Simulation summary

Compound  Space group  Case  Theory  Remark  Result
bilayer of H-MoSeTe (Te-Mo-Se from the bottom) on H-MoSeTe (Se-Mo-Te from the bottom) midway between AbA BcB and AbA CaC stacking  -  stacking listed bottom to top, anions in uppercase  HSE06-D3(BJ) on r2SCAN+rVV10 geometries  not checked against measurements; sensitive to the layer spacing, which this method didn't relax  total energy minus that of the AbA BcB stacking sequence 34.23 meV per unit cell
gallium nitride GaN  P63mc  Ga-site Sc at an a-type TED, Burgers vector 1/3⟨11-20⟩, line along [0001], glide plane (1-100), core structure: 5/7 ring, one defect per 10.4 Å of line  dielectric-dependent r2SCAN hybrid on r2SCAN geometries  the same calculation in r2SCAN missed its lab check in Si  defect–dislocation interaction energy at defect charge q = 0, with attraction counted as positive 1.06 eV
α-cristobalite SiO2(101) with 4.9 single silanols per nm²  -  reaction Zr-O-H* + SiMe3(NMe2) → Zr-O-SiMe3* + HNMe2 (next cycle's ligand exchange; following O-H* + ZrCl4 → O-ZrCl3* + HCl and then O-ZrCl3* + H2O → O-ZrCl2(OH)* + HCl and then O-ZrCl2(OH)* + H2O → O-ZrCl(OH)2* + HCl and then O-ZrCl(OH)2* + H2O → O-Zr(OH)3* + HCl; the grafted Zr is bonded to one O and one OH of the surface), 1.63 nm² cell  RPBE//r2SCAN+rVV10  not checked against measurements  adsorption energy E_ads of the reactant (negative = exothermic) 0.27 eV; E(separated products) − E(separated reactants) -0.83 eV; net energy change from isolated reactants to isolated products at the most favorable site examined -0.65 eV; ΔE (separated reactants → adsorbed products, before desorption) -0.46 eV; gaseous product desorption energy -0.36 eV
a-InGaZnO (In:Ga:Zn = 2:3:1)  -  Ga atom (bonded to 4 O; 3.99 Å from the defect) at interstitial H (charge -1; as a hydroxyl; nearest metals Ga at 2.4 Å, Ga at 2.8 Å, Zn at 2.8 Å, In at 2.9 Å and In at 3.1 Å)  r2SCAN meta-GGA  not checked against measurements; a learned potential made the glass; it may ionize in a larger cell; metals trap two of the electrons, and in HSE06 such forms are almost never as stable as charge +1; includes a lasting rearrangement of the glass; without the cell's charged background, about 0.2 eV higher per unit of positive charge; with the core hole its sign may differ  initial-state Ga 1s core-level shift (CLS) from the mean Ga binding energy in the defect-free film -0.44 eV; change in the atom's initial-state Ga 1s binding energy on introducing the defect -0.44 eV
O-modified Ru(0001) (7.9 O nm⁻² added to the bare surface)  -  recoil ejection of O from the surface, outermost O atom with 3 O-Ru bonds to the surface, recoil along the outward surface normal, 0.76 nm² cell, 0 K  r2SCAN molecular dynamics  this method missed its lab check on differences between elements' cohesive energies  energy threshold for recoil-induced ejection (E_thr) 5.65 eV; recoil-threshold to frozen-atom-removal energy ratio 1.03
wurtzite ZnO  P63mc  Bi on Zn's site, charge +2, spin 1/2, about C3v symmetry, nucleus: Zn with 4 O at 1.92 to 2.05 Å, 2.05 Å from the atom with the most spin, mean of 6 alike  DD-PBE0 on HSE06 geometries  -  CQ(⁶⁷Zn) 20.0 MHz; Voronoi atomic spin population ρ 0.002 electrons
amorphous Ga2O3  -  O atom (bonded to 3 Ga at 1.83 to 1.89 Å) (the 3rd highest in coupling of 3 such), pristine, quenched model 6  HSE06 on r2SCAN geometries  such values missed their lab check; a learned potential made the glass  ¹⁷O quadrupole coupling constant (C_Q) 6.23 MHz
rutile SnO2  -  aluminum–gallium defect pair (Al_Sn–Ga_Sn), charge -1, spin 1/2, about Cs symmetry, nucleus: O with 1 Al at 2.09 Å, 1 Sn at 2.19 Å and 1 Ga at 2.23 Å, with the most spin  r2SCAN on HSE06 geometries  in a test radical the isotropic part was over 25% off the all-electron value  a_iso(¹⁷O) -99.2 MHz; uniaxial hyperfine constant b of the oxygen-17 nucleus (A∥ = a + 2b) -121 MHz
Si  -  arsenic–sulfur defect pair (As_Si–S_Si), charge 0, spin 1/2, about Cs symmetry, nucleus: Si with 4 Si at 2.35 to 2.37 Å, 3.75 Å from the atom with the most spin, mean of 2 alike  PBEsol on HSE06 geometries  the cell is far too small for this state  Voronoi atomic spin population ρ 0.013 electrons
TiSi(210) slab with one Br atom substituted at the Si site 3.4 Å below its Si/Ti-terminated surface  -  axes labelled so that b < c < a  RPBE on rescaled rev-vdW-DF2 geometries  the same calculation in rev-vdW-DF2 missed its lab check on pure metals  E_sub (Br from HBr(g) − ½H2(g), Si to Si(s)) 3.48 eV; ΔE_seg (this site minus the equivalent site at 5.0 Å depth) -0.14 eV
cobalt silicide CoSi2  Fm-3m  rhenium–vacancy defect pair (Re_i–V_Co), in a hole beside the vacant site  RPBE  not checked against measurements  formation energy relative to that of Re on Co's site -0.07 eV; defect formation energy relative to the lowest-energy Re site at the Co-rich limit where a native defect becomes spontaneous 1.02 eV; defect formation energy relative to the lowest-energy Re site at the Si-rich limit where a native defect becomes spontaneous 0.07 eV; ΔEf relative to the most stable Re site (midpoint chemical potentials) 0.52 eV
amorphous In-Ga-Zn oxide (In:Ga:Zn = 3:1:1)  -  Ga atom (bonded to 4 O; 3.31 Å from the defect) at an O vacancy holding two H (charge 0; as two H on metals; the missing O was bonded to 4 In; nearest metals In at 2.1 Å, In at 2.2 Å, In at 2.4 Å, In at 2.6 Å and In at 3.8 Å)  HSE06 on r2SCAN geometries  such values missed their lab check; a learned potential made the glass; the structure isn't a minimum in HSE06; the sign means little, as η is near 1  ⁷¹Ga QCC (C_Q) 13.6 MHz
a-InGaZnO (In:Ga:Zn = 1:1:2)  -  Zn atom (bonded to 4 O; 2.83 Å from the defect) at an O vacancy with one H 2.1 Å away (charge -1; as H on metal; the missing O was bonded to 1 Ga and 3 Zn; the metals nearest to the vacant site are Ga at 1.5 Å, Zn at 1.7 Å, Zn at 1.8 Å, Zn at 2.0 Å and Zn at 3.3 Å)  r2SCAN meta-GGA  such values missed their lab check; a learned potential made the glass; it may ionize in a larger cell; metals trap two of the electrons, and in HSE06 such forms are almost never as stable as charge +1  ⁶⁷Zn quadrupolar coupling constant C_Q 21.4 MHz; electric field gradient asymmetry parameter 0.68
titanium boride TiB2  P6/mmm  chlorine interstitial, most favorable position, Cl surrounded by 1 B and 3 Ti atoms, supplied by HCl decomposition with H2 evolution  r2SCAN meta-GGA  not checked against measurements  energy of solution ΔE_sol (ZPE not included) 13.02 eV; dissolution energy including zero-point vibrational energy 13.06 eV
Zn-doped tetragonal (P42/nmc) Hf0.5Zr0.5O2 with Zn on 3.12% of cation sites and compensating vacancies on 1.56% of O sites  -  polar-phase (001) in-plane lattice, ε∥ = +2%, this phase in its lowest-energy epitaxial orientation, single quasirandom Zr16Hf15ZnO63 supercell  HSE06 on r2SCAN+rVV10 geometries  not checked against measurements; the tetragonal cell is distorted, and is tetragonal only on average  ΔE_HOMO relative to the polar Pca2_1 film, aligned at the anions -0.21 eV; conduction band minimum relative to that of the polar Pca21 film (aligned at the anions) 0.26 eV
ordered Hf0.5Zr0.5O2  P-1  barium substitutional on hafnium, chemically ordered alloy  HSE06 hybrid DFT  this charge state isn't settled  distance between Ba and its nearest neighbor O in the +2 charge state 2.36 Å; off-center displacement of Ba (charge state +2) 0.83 Å; distance between Ba and its nearest neighbor O in the +1 charge state 2.37 Å; off-center displacement of Ba (charge state +1) 0.58 Å; distance between Ba and its nearest neighbor O in the 0 charge state 2.36 Å; off-center displacement of Ba (charge state 0) 0.62 Å
a-InGaZnO (In:Ga:Zn = 1:3:6)  -  In atom (with a share of the trapped electrons; neighbours O at 2.06, 2.13 and 2.15 Å; nearest metal In at 2.84 Å; 3.14 Å from the defect) at interstitial H (charge -1; as a hydroxyl; nearest metals Zn at 2.5 Å, Zn at 2.6 Å, In at 2.7 Å, In at 2.8 Å and In at 3.1 Å)  HSE06 on r2SCAN geometries  such values missed their lab check, which had only other elements; a learned potential made the glass; metals trap two of the electrons, and in HSE06 such forms are almost never as stable as charge +1  QCC C_Q for In-115 339 MHz; electric field gradient asymmetry parameter 0.15
aluminum nitride AlN  -  scandium–silicon defect pair (Sc_Al–Si_Al), charge 0, spin 1/2, about C1 symmetry, nucleus: Al with 4 N at 1.87 to 1.90 Å, 5.32 Å from the atom with the most spin  PBEsol on HSE06 geometries  -  Voronoi atomic spin population ρ 0.011 electrons
4H-SiC  P63mc  Ti on Si's site next to interstitial C, 4H polytype, charge 0, on the Si site with 4 C at 1.88 to 1.89 Å and the C site with 4 Si at 1.89 Å, atom: C with 1 C at 1.34 Å, 1 Si at 1.73 Å and 1 Ti at 2.01 Å, part of the defect  r2SCAN ΔSCF  such values missed their lab check  initial-state contribution to the C 1s core-level shift relative to the average over C sites in the perfect crystal 0.80 eV
aminated monoclinic HfO2(001) slab with 3.8 NH2 and 3.8 OH per nm², both in bridge sites  -  F atom (bonded to Hf of the surface; accepting an H bond from N; one of 2 alike) of reacted ClF3 (split into ClF (with no bond to the surface) and 2 × F (on Hf)), at a coverage of 0.95/nm²  r2SCAN+rVV10  the surface is metastable, as it has a lower form; other products may be lower  F(adsorbate)-Hf(surface) bond distance 2.01 Å; H-to-acceptor distance in the hydrogen bond received from nitrogen 1.85 Å; vertical position with respect to the top non-H surface atom prior to adsorption 0.6 Å
the reaction H2* → 2 H* on Ni/Si-terminated NiSi(111) precovered with 6.9 Cl per nm²  -  1.16 nm² cell  rev-vdW-DF2  not checked against measurements; the layer rearranges into a higher form than its reference, and a lower one may exist  reaction energy with each species adsorbed separately 0.14 eV
dissociation of adsorbed AlCl3F into AlCl2F* and Cl* on Al-terminated ZrAl3(110) (D0₂₃ structure)  -  -  optB88-vdW//rev-vdW-DF2  this method puts whole depositions too far uphill  reaction energy with each species adsorbed separately -0.45 eV
rhodium silicide RhSi  Pnma  freestanding (001) thin film (t = 1.28 nm), slab of 16 atomic layers cleaved to leave Si 0.93 Å above the underlying Rh plane on each face  r2SCAN meta-GGA  this method missed its lab check on elements' work functions  Φ 4.80 eV
Mg-substituted Pbca ZrO2 (antipolar orthorhombic), Mg/(all cations) = 6.25%, compensating O vacancy site fraction = 3.12%  -  polar-phase (001) in-plane lattice, ε∥ = +2%, this phase in its lowest-energy epitaxial orientation, single quasirandom Zr30Mg2O62 supercell  r2SCAN+rVV10  -  effective CN of Mg 5.6; mean Mg bond length 2.143 Å; effective CN of Zr 6.6; mean Zr bond length 2.152 Å; effective CN of O 3.4; mean O bond length 2.151 Å
amorphous In-Ga oxide (In:Ga = 1:1)  -  O atom (of those within 4 Å) whose 1s level changes most at an O vacancy holding one H (charge -1; with two electrons trapped on metals)  HSE06 ΔSCF on r2SCAN geometries  not checked against measurements; a learned potential made the glass; without the cell's charged background, about 0.2 eV higher per unit of positive charge; some sites may ionize in a larger cell; some sites aren't minima in HSE06; some sites include a lasting rearrangement of the glass; most sites are probably less stable than at charge +1  chemical shift of the O 1s binding energy with respect to its average in the defect-free film, averaged over the 8 O atoms bound to 1 In and 2 Ga -0.40 eV
Ge  -  antimony–oxygen defect pair (Sb_Ge–O_i), at the measured lattice, charge +1, C1 symmetry, local vibrational mode: the 2nd highest of 2  HSE06 hybrid DFT  -  ω_harm (64-site cell, 1 k-point) 436 1/cm
a-InGaZnO (In:Ga:Zn = 1:3:2)  -  O atom (bonded to 2 Ga and 1 Zn at 1.83 to 2.00 Å), pristine, quenched model 8  HSE06 on r2SCAN geometries  such values missed their lab check; a learned potential made the glass  ¹⁷O quadrupole coupling constant (C_Q) -4.39 MHz
nickel silicide NiSi2  Fm-3m  bismuth diffusion via vacancies, occupying the Si lattice site, associated with a missing Si atom  r2SCAN meta-GGA  not checked against measurements  solute–vacancy binding enthalpy at 0 K (positive when the pair is bound) 0.94 eV
bare Mo(110)  -  band of the up-and-down vibration of H bonded to three Mo (mixed with the in-plane vibration of H bonded to three Mo; one mode per cell) at the reacting site after the step OH* → O* + H* (earlier: OH is adsorbed alone), 1.1 nm² cell  DFT (PBEsol)  not checked against measurements; the product may have lower forms  IR intensity per cell from the dynamic dipole normal to the surface 0.8 km/mol
Cl atom replacing Mo at the coincident-lattice interface between tetragonal MoSi2(110) and the (001) face of TiN  -  substitution at the most compressed Mo site, coverage one solute per 1.06 nm², 6 and 12 surface cells matched, relative rotation 1.7°, TiN strained 2.7% and -3.8%  r2SCAN meta-GGA  not checked against measurements; an idealized interface, with no sites tried inside the TiN  solute segregation energy, referenced to a substitutional site in bulk MoSi2 (negative values favour segregation) -0.65 eV
hydroxylated hexagonal La2O3(0001) surface at a coverage of 10.0 OH nm⁻²  -  Ta atom (in C8H20N2OTa; bonded to 2 N and O, and to 2 O of the surface) of the adsorbed product of the step O-Ta(NtBu)(NEt2)2* + H2O → O-Ta(NtBu)(NEt2)(OH)* + HNEt2 (earlier: Ta(NtBu)(NEt2)3 binds at O-H and loses NEt2 as HNEt2), at a coverage of 0.83/nm²  r2SCAN on r2SCAN+rVV10 geometries  one of several forms of this termination; the surface is metastable, as it has a lower form; the product may have lower forms  atoms-in-molecules (AIM) charge on Ta in the ground state 2.61 e
one Ca atom on free-standing monolayer 1H-MoS2 with O in place of both S atoms of one column  -  where it lands  r2SCAN+rVV10  -  Bader charge on the Ca atom 1.58 e; minimum Ca–O distance 2.09 Å; minimum Ca–S distance 2.69 Å; minimum Ca–Mo distance 3.35 Å